DFT results

When the (110) facet of Rb3CrH6 (Fm-3m) (9.3 Å film) is calculated with r²SCAN, the E_vac − E_VBM is 3.77 eV.
When the (010) facet of RbTlCdSe2 (C2/m) (6.6 Å film) is calculated with r²SCAN, the E_vac − E_VBM is 4.17 eV.